Computed values

crystal  space group  case  method  remark  result
Ti3S  Cmcm  -  RPBE  −2.60 eV on another face  ΔE_Cl (RPBE) -2.37 eV
(111)-oriented GaPdMg₄ surface  F4̄3m  -  RPBE  -  ΔE_Cl (RPBE) -2.298 eV
Ti8C4N3  C2/m  -  RPBE  -  ΔE_Cl (RPBE) -2.146 eV
Ni4GeB  C2/c  (010) surface  RPBE  -  ΔE_Cl (RPBE) -0.928 eV
(112)-oriented ordered Zr₀.₅Ti₁.₅As surface  I4mm  slab: large  RPBE  -  ΔE_Cl (RPBE) -2.594 eV
(112)-oriented Mn₅SiB₂ surface  I4/mcm  slab: large  RPBE  -  ΔE_Cl (RPBE) -2.01 eV
(111)-oriented Fe₂Sr₂O₇ surface  Fd3̄m  -  RPBE  -  ΔE_Cl (RPBE) -0.45 eV
(113̄)-oriented Al₃Au₂Ca surface  C2/m  -  RPBE  -  ΔE_Cl (RPBE) -1.61 eV; E_ads of OH (RPBE) -1.26 eV; RPBE ΔΔE_ads (Cl − OH) -0.357 eV
(213̄1)-oriented Al₃Ni₄Si surface  R3  -  RPBE  -  ΔE_Cl (RPBE) -1.152 eV